{"formula": "single Cl-for-O substitution in a low-density model of amorphous InGaZnO4 at 5.24 g/cm³", "xc": "HSE06", "remark": "a learned potential made the glass; not checked against measurements", "standard deviation over sites of the Fermi level, counted upwards from the conduction band minimum, at which the ion takes two electrons and parts into a neutral O vacancy and a distant ion (charge +1) [eV]": 0.19}
{"formula": "F_O in amorphous In-Ga-Zn-O (In:Ga:Zn = 2:3:1)", "xc": "HSE06", "remark": "a learned potential made the glass; not checked against measurements; some of the neutral vacancies are shallow in r2SCAN, and may ionise in a larger cell", "standard deviation over sites of the Fermi level, counted upwards from the conduction band minimum, at which the ion takes two electrons and parts into a neutral O vacancy and a distant ion (charge +1) [eV]": 0.28}